Compound  Symmetry  Case  Functional  Magnetic moment per atom [μB/atom]  experimental value
W3Mo2CrN6  C2/m  -  GGA-PBE  0.17  -
Ni3Pt  Pm-3m, no. 221  with the lattice vectors of Ni3Fe  WC  0.49  unstrained Ni3Pt (Cu3Au type (L1_2), ordered, Pm-3m): saturation moment per atom 0.38 μB (annealed, ordered; extrapolated to 0 K)